Calculations on monoclinic (P21/c) ZrO2 with La on 6.25% of the cation sites and compensating vacancies on 1.56% of the O sites (clamped to the polar phase's (001) plane at -1% biaxial strain, in its own lowest orientation, one quasi-random Zr30La2O63 cell) with DFT (PBEsol) (remark: not checked against measurements) yield a pseudocubic lattice parameter, shortest axis of 5.025 Å, an intermediate pseudo-cubic cell parameter of 5.231 Å and a max(apc, bpc, cpc) of 5.340 Å.
Calculations on the surface reaction CH3CH(CH3)NC(CH3)NC(CH2)CH2* + O* ⟶ CH3C(CH3)NC(CH3)NC(CH2)CH2* + OH* on the Cu(111) slab with rev-vdW-DF2 (remark: this method missed its lab check) yield a barrier height from the separately adsorbed reactants of 0.96 eV.
With r2SCAN meta-GGA, we obtain for w-GaN:Sc with Sc at 29.2% of cation sites (zero stress, one Ga34Sc14N48 special quasirandom structure (SQS)) (remark: not checked against measurements) an ε11^S (static, ⊥ c) of 10.60 and a static dielectric constant along c at fixed strain of 12.76.
With LC-ωPBE + transition-state theory with a kT/h prefactor, we obtain for a Si dangling bond (backed by one Ge, one O and one Si) near the interface of HfO2/SiO2 on Si0.75Ge0.25(001) strained to Si (0.6 Å into the Si0.75Ge0.25 from interface 1, the upper (001) face of Si0.75Ge0.25 against SiO2, total charge 0, reaction: Si• + HF → Si-F + H) (remark: one path at one site in one model; the released atom ends up bonded, not free; an end point may not be fully relaxed; the reactants have a lower arrangement; not checked against measurements) a log10(kf/s⁻¹) with zero-point energy correction at 125 °C of -2.7 and a log10(kf/s⁻¹) with zero-point energy correction at 400 °C of 3.9.
Calculations on the gas-phase dissociative electron attachment e⁻ + NiH(acac) → NiH + acac⁻ (acac: acetylacetonato) with ωB97M-V//ωB97X-D3(BJ) (remark: not checked against measurements) yield a thermochemical reaction threshold ΔE(0 K) of 0.73 eV.
With binary-encounter-Bethe (BEB) theory on Hartree-Fock orbitals with an ωB97M-V threshold, we obtain for gaseous Li(OH) (name: hydroxolithium) (remark: not checked against measurements) a total ionisation cross section σ_ion for 70 eV electrons of 4.37 Å², a total ionisation cross section σ_ion for 100 eV electrons of 4.26 Å², a total ionisation cross section σ_ion for 200 eV electrons of 3.43 Å², a total ionisation cross section σ_ion for 500 eV electrons of 2.05 Å² and a total ionisation cross section σ_ion for 1000 eV electrons of 1.25 Å².
Calculations on aluminum substituting for cobalt at the Σ5 (310)[001] symmetric tilt grain boundary in fluorite CoSi2 (area per solute atom of 0.89 nm²) with DFT (PBEsol) (remark: not checked against measurements; the fracture surfaces are metastable) yield a Rice-Wang embrittlement energy per solute atom, signed negative for embrittlers and positive for cohesion enhancers, solute not redistributed after cleavage of -0.70 eV.
Calculations on LaIr4B4 (space group P42/n) (relaxed using the r2SCAN functional) with r2SCAN meta-GGA yield a (ρ₀λ)_a, constant mean free path of 54.2 ×10⁻¹⁶ Ω m², a ρ₀λ product along c (constant mean free path approximation) of 15.7 ×10⁻¹⁶ Ω m² and a resistivity times electron mean free path (same λ for all states, from the directional mean of the conductivity) of 29.8 ×10⁻¹⁶ Ω m².
With CCSD(T)-corrected RPA+rSE//r²SCAN+rVV10, we obtain for AlCl3 adsorbate on Si(111) with a complete Si–CH3 termination layer (associative (non-dissociative) adsorption at 0.87 nm⁻²) (remark: not checked against measurements; counts from the monomer, though the vapour can be largely dimers) a binding energy to the surface (negative if bound) of -0.51 eV.
Calculations on orthorhombic antipolar ZrO2 (space group No. 61, Pbca) containing aluminum on 18.8% of its cation sites and charge-balancing oxygen vacancies on 4.69% of its O sites (zero stress, one Zr26Al6O61 special quasirandom structure (SQS)) with r2SCAN meta-GGA (remark: not checked against measurements) yield a computed energy gap (counting any defect levels) of 4.05 eV.
Calculations on one Ru atom on a free-standing 1H-TaS2 monolayer with a top-bottom S vacancy pair at the closest possible separation with RPBE on rev-vdW-DF2 geometries (remark: not checked against measurements) yield a through-sheet diffusion barrier from where the atom lands of 2.29 eV.
Calculations on the band of the torsion of OH bonded to Si (2 modes per cell) at the reacting site before the step Hf-O-H* + SiCl4 → Hf-O-SiCl3* + HCl (earlier: HfCl4 binds at O-H and loses Cl as HCl, then H2O replaces the grafted group's Cl with OH, releasing HCl (three times)) on α-cristobalite SiO2(101) surface with 4.9 single silanol groups per nm² (computational cell 1.6 nm² in area) with r²SCAN+rVV10 (remark: such values missed their lab check in r2SCAN+rVV10) yield a harmonic wavenumber of the lowest mode in the band of 813 cm^-1, a highest harmonic frequency in the band of 839 cm^-1, an ω_harm for an E-field along the surface normal of 815 cm^-1 and a harmonic IR band position for light polarized parallel to the surface of 830 cm^-1.